DFT results

r2SCAN+rVV10 run on α-cristobalite SiO2(101) with 4.9 single silanols per nm², reaction O-AlMe(OiPr)* + O → O-Al(OiPr)(CH2)* + OH (hydrogen abstraction by a radical; following O-H* + AlMe2(OiPr) → O-AlMe(OiPr)* + CH4; the grafted Al is bonded to one O and one OH of the surface), 1.63 nm² cell finished: zero-point vibrational energy (ZPVE) correction to the barrier height, measured from the adsorbed state = -0.08 eV, ZPE(TS) − ZPE(separated reactants) = -0.08 eV, ZPE contribution to the adsorption energy of the precursor state before reaction = 0.00 eV, change in zero-point energy from the separated reactants to the separated products = -0.12 eV
r2SCAN+rVV10 run on otherwise clean Ge(001)-2×1, with its top layer of Si, reaction H* + H* → H2(g) (recombinative desorption) at the two atoms of one dimer (Si-H and Si-H), 2.56 nm² cell finished: E_ZPE(TS) − E_ZPE(initial state) = -0.11 eV, ZPE(separated products) − ZPE(initial state) = -0.16 eV
r2SCAN+rVV10 run on uncovered GaN (101̄0) crystal face, etch step *NH2 + *NH → *N + NH3(g) (NH3 forming from NH2 and a neighbouring NH; once the site has reacted with 3 HF), supercell cross-section 0.99 nm² (remark: the initial surface may have a lower form) finished: zero-point correction to the activation barrier = -0.18 eV, zero-point correction to the reaction energy (to the separated products) = -0.17 eV
r2SCAN+rVV10 run on otherwise H-covered diamond(111), reaction CH3* → CH2* + H* (decomposition of an adsorbed fragment; the group's H moves to a surface C atom that is two bonds from its site) at two neighbouring top atoms (C-CH3 and bare C), slab area 0.88 nm² per cell finished: zero-point correction to the activation barrier = -0.15 eV, zero-point correction to the reaction energy = -0.06 eV
r2SCAN+rVV10 run on a-InGaZnO₄ with 6.9 OH/nm², reaction O-In(NMe2)2* + H2O → O-In(NMe2)(OH)* + HNMe2 (co-reactant's ligand exchange; following O-H* + In(NMe2)3 → O-In(NMe2)2* + HNMe2; the grafted In is bonded to one O and one OH of the surface), periodic surface cell, 1.16 nm² (remark: one patch of a glass that a learned potential made) finished: zero-point vibrational energy (ZPVE) correction to the barrier height, measured from the adsorbed state = -0.12 eV, ZPE(TS) − ZPE(separated reactants) = -0.03 eV, ZPE contribution to the adsorption energy of the precursor state before reaction = 0.09 eV, change in zero-point energy from the separated reactants to the separated products = 0.07 eV
r2SCAN+rVV10 run on Si(100)-(2×1), with one H on each dimer atom, etch step Cl2(g) → Cl (on a further Si and a further Si) + Cl (on a further Si), with the surface's Si-Si parted (the first reaction of Cl2 near the Si-Si back bond of (*Si)SiCl3; once the site has reacted with 2 HCl), 1.18 nm² cell finished: ΔZPE of activation from the adsorbed state = 0.00 eV, ΔZPE of the transition state relative to the separated reactants = 0.01 eV, zero-point energy contribution to the adsorption energy prior to reaction = 0.01 eV, ZPE correction to the reaction energy (separated reactants → product) = 0.04 eV
r2SCAN+rVV10 run on hydroxylated rutile SnO₂(110) at terminal and bridging OH coverages of 4.7 and 4.7 per nm², reaction O-GaMe2* + H2O → O-GaMe(OH)* + CH4 (co-reactant's ligand exchange; following O-H* + GaMe3 → O-GaMe2* + CH4; the grafted Ga is bonded to one O and one OH of the surface), periodic surface cell, 1.29 nm² (remark: sensitive to the slab's thickness) finished: zero-point vibrational energy (ZPVE) correction to the barrier height, measured from the adsorbed state = -0.14 eV, ZPE(TS) − ZPE(separated reactants) = -0.05 eV, ZPE contribution to the adsorption energy of the precursor state before reaction = 0.09 eV, change in zero-point energy from the separated reactants to the separated products = -0.03 eV
r2SCAN+rVV10 run on H-covered AlN(0001) surface, reaction NH3(g) + H* → NH2* + H2(g) (exchange with a surface group; the molecule's H atom bonds to the surface group's H atom, and the rest of the molecule stays on the surface) at a surface Al atom, θ_H = 0.75 ML, cell area 1.00 nm² finished: zero-point vibrational energy (ZPVE) correction to the barrier height, measured from the adsorbed state = -0.13 eV, ZPE(TS) − ZPE(separated reactants) = 0.01 eV, ZPE contribution to the adsorption energy of the precursor state before reaction = 0.14 eV, change in zero-point energy from the separated reactants to the separated products = -0.10 eV